Computed values

Q: What does DD-PBE0 on HSE06 geometries give for a Si substitutional on Ga complexed with a N substitutional on O in ZnGaInO4 [P2/m] (Ga and Zn ordered in rows, charge +1, spin 1/2, on the O site with 2 Ga and 2 Zn at a mean 2.03 Å, about C1 symmetry, nucleus: Zn with 4 O at 1.94 to 1.98 Å, 2.59 Å from the atom with the most spin)?
A: The CQ(⁶⁷Zn) is -6.71 MHz and the spin density integrated over the atom's Voronoi cell is 0.010 electrons.

Q: What does PBEsol on HSE06 geometries give for a N interstitial in ZnO (charge +1, spin 1, about Cs symmetry, nucleus: Zn with 4 O at 1.91 to 2.11 Å, 2.81 Å from the atom with the most spin)?
A: The CQ(⁶⁷Zn) is 44.1 MHz and the spin density integrated over the atom's Voronoi cell is 0.019 electrons.